Simulation summary

Mg4Bi3 [I-43d]
functional: OFR2
density of states N(E) averaged over approximately EF ± 0.4 eV: 0.505 states/eV per atom

Nb2VW [P4/mmm], substitutional Zr impurity at the vanadium site, 1 in every 8 substituted
functional: r2SCAN
remark: not the ground state; doubtful
lattice parameter along the a axis: 4.548 Å
unit-cell parameter c: 3.202 Å
average distance from the impurity site to the 8 nearest atoms: 2.855 Å
relative change in volume per atom: 1.412 %

ErPd2Sn [Fm-3m], (110) surface, 9.4 Å film
functional: PBEsol
average nearest-neighbor distance: 2.768 Å
film thickness (nucleus to nucleus): 7.868 Å
separation of the closest pair of atoms: 2.742 Å

MgRhCu2 [P4/mmm], neutral N interstitial, 32-atom cell, from the pure elements
functional: r2SCAN
formation energy E_f: 0.50 eV

Pt2Au3Ag2 [C2/m]
functional: PBEsol
density of states N(E) averaged over approximately EF ± 0.2 eV: 0.424 states/eV per atom
G_VRH: 44.12 GPa
aggregate Young's modulus Y (VRH): 122.5 GPa
νH: 0.388
longitudinal sound velocity vl (polycrystalline): 3.713 km/s
vt (polycrystal): 1.589 km/s

CrHfCN [P4/mmm]
functional: HSE06
largest atomic spin magnetic moment: 2.709 Bohr magnetons

Fe2Co2Pt [R3m], neutral vacancy on the Fe sublattice (next to 6 Co and 6 Fe), calculated in a cell of 35 atoms
functional: r2SCAN
average displacement of first-nearest-neighbor atoms away from the defect site: -0.036 Å
maximum host-atom displacement: 0.067 Å

YZr2N3 [P-3m1]
functional: r2SCAN+SOC
density of states N(E) averaged over approximately EF ± 0.2 eV: 0.261 states/eV per atom

Tl5F3Br2 [C2/m]
functional: HSE06
remark: doubtful: it includes the strain energy of another functional's geometry
heat of formation: -1.40 eV/atom

2H-TaSe2 [P63/mmc], Fe substituting for Ta, 1 in 8
functional: HSE06
density of states N(E) averaged over approximately EF ± 0.4 eV: 0.267 states/eV per atom
spin polarization near the Fermi level: -22.48 %
total spin magnetic moment of the cell: 3.36 Bohr magnetons
largest atomic spin magnetic moment: 2.849 Bohr magnetons

Pt4SSe5Te2 [P1]
functional: rVV10
density of states N(E) averaged over approximately EF ± 0.4 eV: 0.340 states/eV per atom

orthorhombic LaS2(100) surface, 8.0 Å slab
functional: r2SCAN+D3(BJ)-ATM
conduction band minimum below the vacuum level: 4.14 eV